Simulation summary

Q: What does DFT-HSE06 give for MgZrIrCu (space group F-43m) (remark: without LO-TO splitting)?
A: The top optical phonon is 288 cm-1.

Task: estimate the r²SCAN+D3(BJ) result for YGa3N4 (space group I-42m) (remark: without LO-TO splitting).
Answer: top optical phonon 653 cm-1

Q: What does DFT-HSE06 give for CaGa2P2O7 (space group R32) (remark: without LO-TO splitting)?
A: The top optical phonon is 1019 cm-1.

Q: What does DFT-r2SCAN give for dicalcium pyrophosphate (space group C2/m) (remark: without LO-TO splitting)?
A: The top optical phonon is 1106 cm-1.

Task: estimate the MACE-MPA-0 (machine-learned potential) result for BaScSiF (space group P4/nmm) (remark: without LO-TO splitting).
Answer: top optical phonon 291 cm-1

Q: What does PET-OMAD-S (machine-learned potential) give for Zn4S3Te (space group R3m) (remark: without LO-TO splitting)?
A: The top optical phonon is 336 cm-1.

Task: estimate the DFT-r2SCAN result for YGaO2S (space group P4mm) (remark: without LO-TO splitting).
Answer: top optical phonon 571 cm-1

Task: estimate the GFN1-xTB (tight binding) result for Pt8Ga (space group I4/mmm) (remark: without LO-TO splitting).
Answer: top optical phonon 139 cm-1